First-principles data

At the r²SCAN level, Cr3Mn2Ga2 (space group R-3m, No. 166) shows a bulk resistivity times mean free path along the axis where the product is largest of 37.7 ×10⁻¹⁶ Ω m².
According to r2SCAN+rVV10, La3GeS2 (space group P-3m1, No. 164) has a bulk resistivity times mean free path along the axis where the product is largest of 28.4 ×10⁻¹⁶ Ω m².
According to r²SCAN, Ta3NiB7 (space group Cmcm, No. 63) has a bulk resistivity times mean free path along the axis where the product is largest of 16.3 ×10⁻¹⁶ Ω m².
At the r²SCAN level, ordered Hf0.5Ti1.5CSb (space group P3m1, No. 156) shows a bulk resistivity times mean free path along the axis where the product is largest of 20.5 ×10⁻¹⁶ Ω m².
At the r²SCAN level, Ti5NiSn2 (space group Pm, No. 6) shows a bulk resistivity times mean free path along the axis where the product is largest of 224 ×10⁻¹⁶ Ω m².
At the r²SCAN level, Ca2NiAu (space group Amm2, No. 38) shows a bulk resistivity times mean free path along the axis where the product is largest of 37.3 ×10⁻¹⁶ Ω m².
According to r²SCAN, Cr5Se6S2 (space group P-3m1) has a bulk resistivity times mean free path along the axis where the product is largest of 92.3 ×10⁻¹⁶ Ω m² and a spin polarization P of the electric current of 65 %.
According to r²SCAN, LaY2ScIn4 (space group R-3m) has a bulk resistivity times mean free path along the axis where the product is largest of 22.1 ×10⁻¹⁶ Ω m².
At the r²SCAN level, MgPd9Sn2 (space group P4/mmm) shows a bulk resistivity times mean free path along the axis where the product is largest of 15.3 ×10⁻¹⁶ Ω m².
At the r²SCAN level, SrAuAl6 (space group P4/mmm) shows a bulk resistivity times mean free path along the axis where the product is largest of 26.0 ×10⁻¹⁶ Ω m².
According to r²SCAN, BaPt6Ga12 (space group R-3m, No. 166) has a bulk resistivity times mean free path along the axis where the product is largest of 57.1 ×10⁻¹⁶ Ω m².
According to r²SCAN, Ta6Mo5Ni (space group Immm, No. 71) has a bulk resistivity times mean free path along the axis where the product is largest of 15.0 ×10⁻¹⁶ Ω m².
According to r²SCAN, Ca2BiPtO6 (space group P21/c) has a bulk resistivity times mean free path along the axis where the product is largest of 492 ×10⁻¹⁶ Ω m² and a spin polarization P of the electric current of -7 %.
According to r²SCAN, BiSc3N2 (space group P63/mmc, No. 194) has a bulk resistivity times mean free path along the axis where the product is largest of 32.6 ×10⁻¹⁶ Ω m².
At the r2SCAN+rVV10 level, CsReBr6 (space group C2/c, No. 15) shows a bulk resistivity times mean free path along the axis where the product is largest of 314 ×10⁻¹⁶ Ω m² and a spin polarization P of the electric current of 100 %.
According to r²SCAN, Sc2HfNi4Si4 (space group Immm) has a bulk resistivity times mean free path along the axis where the product is largest of 27.9 ×10⁻¹⁶ Ω m².
According to r²SCAN, Y2Rh3Au (space group R-3m, No. 166) has a bulk resistivity times mean free path along the axis where the product is largest of 13.8 ×10⁻¹⁶ Ω m².
At the r²SCAN level, Mg6PtAg2 (space group P-3m1, No. 164) shows a bulk resistivity times mean free path along the axis where the product is largest of 12.1 ×10⁻¹⁶ Ω m².
At the r²SCAN level, ThRuAsN (space group P4/nmm) shows a bulk resistivity times mean free path along the axis where the product is largest of 318 ×10⁻¹⁶ Ω m².
At the r²SCAN level, YRh2Zn (space group P4/mmm, No. 123) shows a bulk resistivity times mean free path along the axis where the product is largest of 18.5 ×10⁻¹⁶ Ω m².
According to r²SCAN, TaVRh (space group P4mm) has a bulk resistivity times mean free path along the axis where the product is largest of 55.9 ×10⁻¹⁶ Ω m².
At the r²SCAN level, Ti2Ge (space group P63/mmc, No. 194) shows a bulk resistivity times mean free path along the axis where the product is largest of 316 ×10⁻¹⁶ Ω m².
At the r²SCAN level, CaPtP (space group P-6m2, No. 187) shows a bulk resistivity times mean free path along the axis where the product is largest of 39.6 ×10⁻¹⁶ Ω m².
According to r²SCAN, Ti3Ir2Si3 (space group Cmcm) has a bulk resistivity times mean free path along the axis where the product is largest of 18.4 ×10⁻¹⁶ Ω m².
According to r²SCAN, Ni2IrPdAl4 (space group R-3m) has a bulk resistivity times mean free path along the axis where the product is largest of 16.3 ×10⁻¹⁶ Ω m².
According to r²SCAN, Pd2AuAl2 (space group P4/mbm, No. 127) has a bulk resistivity times mean free path along the axis where the product is largest of 16.5 ×10⁻¹⁶ Ω m².
According to r²SCAN, Zr2Ta2Ru (space group I4/mmm) has a bulk resistivity times mean free path along the axis where the product is largest of 26.6 ×10⁻¹⁶ Ω m².
According to r²SCAN, Sc8IrSn2 (space group C2/m, No. 12) has a bulk resistivity times mean free path along the axis where the product is largest of 56.3 ×10⁻¹⁶ Ω m².
At the r2SCAN+rVV10 level, CuNb2Te4 (space group P3m1, No. 156) shows a bulk resistivity times mean free path along the axis where the product is largest of 213 ×10⁻¹⁶ Ω m².
According to r²SCAN, Sc5Pt9Ge7 (space group P-6, No. 174) has a bulk resistivity times mean free path along the axis where the product is largest of 112 ×10⁻¹⁶ Ω m².
According to r²SCAN, Zr5FeSn3 (space group P63/mcm, No. 193) has a bulk resistivity times mean free path along the axis where the product is largest of 43.7 ×10⁻¹⁶ Ω m² and a spin polarization P of the electric current of -8 %.
At the r²SCAN level, CaPd3 (space group R-3m) shows a bulk resistivity times mean free path along the axis where the product is largest of 26.5 ×10⁻¹⁶ Ω m².